Within DFT (PBEsol), the indium gallium aluminum nitride In6GaAlN8 [P3m1] is found to have an electron effective mass of 0.05 m₀.
antifluorite potassium hexabromoplatinate(IV) was studied in DFT (PBEsol), where its electron effective mass equals 0.41 m₀.
Within DFT (PBE), a two-dimensional (2D) nanosheet of Bi2SeTe2 (in-plane uniaxial ε = +2%, ⊥ shortest lattice translation) is found to have an electron effective mass of 0.10 m₀.
Within WC, the strontium lead titanium oxide SrPbTi2O6 [Pmm2] ((010) in-plane biaxial strain of -2.25%) (remark: doubtful) is found to have an electron effective mass of 0.64 m₀.
Within DFT (r2SCAN), the copper bismuth chloride CuBiCl4 [R-3m] is found to have an electron effective mass of 0.95 m₀.
AlGa3As3Sb [Pmm2] was studied in DFT (PBEsol), where its electron effective mass equals 0.03 m₀.
3C-silicon carbide was studied in DFT (PBEsol), where its electron effective mass equals 0.29 m₀. When SiC (F-43m) is measured, the electron mass is 0.31 m_e (zincblende).
Within DFT (PBE), vacancy-ordered double perovskite rubidium hexachlorotellurate [Fm-3m] is found to have an electron effective mass of 0.67 m₀.
lanthanum niobate [P-4m2] was studied in DFT (PBE) (remark: doubtful), where its electron effective mass equals 0.69 m₀.
Within DFT (PBEsol), the yttrium scandium indium nitride YScIn2N4 [R-3m] (ordered, space group R-3m, 33% unlike pairs) is found to have an electron effective mass of 0.37 m₀.
Within revPBE+D3(BJ), paraelectric cesium dihydrogen phosphate ((001) in-plane biaxial strain of -0.75%) is found to have an electron effective mass of 0.48 m₀.
Within SCAN, ordered Ge1.5Si1.5N4 [Pm] ((001) in-plane biaxial strain of +0.75%) is found to have an electron effective mass of 0.35 m₀.
Within rVV10, otavite (cadmium carbonate) [R-3c] ((0001) in-plane biaxial strain of +4.5%) is found to have an electron effective mass of 0.49 m₀.
Within DFT (LDA), CsTlBr3 [Fm-3m] (remark: doubtful: the gap is so narrow that the bands may be inverted) is found to have an electron effective mass of 0.22 m₀.
intermetallic NaMnBi [P4/nmm] ((110) in-plane biaxial strain of -1.5%) was studied in DFT (PBE) (remark: doubtful: the result may have an error that comes from the set-up or the analysis), where its electron effective mass equals 1.25 m₀.
Zn4GeSiO8 [I-4] was studied in DFT (PBEsol), where its electron effective mass equals 0.29 m₀.
Within GFN1-xTB (tight binding), WMo3S8 [P-6m2] (+0.5% biaxial strain in the (0001) plane) (remark: doubtful: it relaxed to a cell whose proportions differ from the given one's by over 8%) is found to have an electron effective mass of 0.86 m₀.
Within DFT (PBEsol), GeSi2O6 [C222] (remark: doubtful: the differences between the cells may be largely numerical noise or rounding) is found to have an electron effective mass of 0.54 m₀.
Cd3SSeTe [P3m1] was studied in DFT (r2SCAN), where its electron effective mass equals 0.10 m₀.
the scandium aluminum indium nitride Sc4AlInN6 [C2] was studied in DFT (PBE), where its electron effective mass equals 0.42 m₀.
Hf3Si3N8 [P-6] was studied in DFT (r2SCAN), where its electron effective mass equals 0.43 m₀.
Within DFT (PBEsol), Na3Ag3O2I2 [P-4m2] (+1% biaxial strain in the (001) plane) is found to have an electron effective mass of 0.23 m₀.
the cesium thallium fluoride CsTlF2 [P4/mmm] was studied in DFT (PBE), where its electron effective mass equals 0.48 m₀.
CrGaO3 [R32] (+0.75% biaxial strain in the (0001) plane) was studied in DFT (PBEsol) (remark: doubtful), where its electron effective mass equals 2.76 m₀.
zinc germanium nitride [Pna21] (at the lattice parameters of ZnSiN2) was studied in rev-vdW-DF2, where its electron effective mass equals 0.22 m₀.
Within DFT (PBEsol), Mg2Cd4S3Se3 [P3m1] is found to have an electron effective mass of 0.13 m₀.
HfF2Br2 [Cmmm] was studied in GLLB-SC (remark: doubtful), where its electron effective mass equals 1.46 m₀.
Within DFT (LDA), the sodium yttrium iron oxide NaY2FeO6 [R-3] (ε = +3% along [0001], all other strain components zero) is found to have an electron effective mass of 1.61 m₀.
GaB2N2P [P3m1] (P = 16 GPa) was studied in DFT (PBEsol), where its electron effective mass equals 0.41 m₀.
Within DFT (LDA), the indium gallium aluminum arsenide In2GaAl2As5 [Imm2] is found to have an electron effective mass of 0.04 m₀.
the strontium lead titanium oxide Sr2PbTiO6 [P4/mmm] was studied in DFT (r2SCAN), where its electron effective mass equals 0.31 m₀.
RbSnBr3 [Pm-3m] was studied in PBE+D3(BJ)+SOC (remark: doubtful: the gap is so narrow that the bands may be inverted), where its electron effective mass equals 0.06 m₀.